{"compound": "Nb2WTe4Se2", "space_group": "R3m", "method": "r2SCAN+rVV10", "shortest W–Se distance [angstrom]": 2.59, "shortest Nb–Te distance [angstrom]": 2.78}
{"compound": "BaPt4Sn4", "space_group": "P4_2/n", "method": "r2SCAN", "shortest Pt–Sn distance [angstrom]": 2.68, "shortest Ba–Pt distance [angstrom]": 3.39}
{"compound": "Ti5MoSn2", "space_group": "I4/mmm", "method": "r2SCAN", "shortest Ti–Mo distance [angstrom]": 2.79, "d_NN(Ti–Ti) [angstrom]": 2.79, "shortest Ti–Sn distance [angstrom]": 2.91}
{"compound": "Y2CuAgGa2", "space_group": "P3m1", "method": "r2SCAN", "shortest Cu–Ga distance [angstrom]": 2.57, "shortest Ag–Ga distance [angstrom]": 2.58, "shortest Y–Ga distance [angstrom]": 3.02, "shortest Y–Cu distance [angstrom]": 3.07}